First-principles data

## gas-phase dissociation LaCl3(PMe3) → LaCl3 + PMe3
ωB97M-V//ωB97X-D3(BJ) results
remark: not checked against measurements
bond dissociation energy at 0 K: 1.22 eV

## gas-phase dissociation Y(NEtMe)2(OH) → Y(NEtMe)2 + OH
B2GP-PLYP-D3(BJ)//ωB97X-D3(BJ) results
remark: not checked against measurements
bond dissociation energy at 0 K: 5.41 eV

## gas-phase dissociation Mg(OH)(hfac) → Mg(hfac) + OH, hfac: hexafluoroacetylacetonato
PBE0-D3(BJ)//ωB97X-D3(BJ) results
remark: not checked against measurements
bond dissociation energy at 0 K: 4.58 eV

## the gas-phase dissociation RuCpH(CO) → RuH(CO) + Cp
CCSD(T)//ωB97X-D3(BJ) results
remark: not checked against measurements; some of this molecule's thresholds have a large triples correction
bond dissociation energy at 0 K: 4.02 eV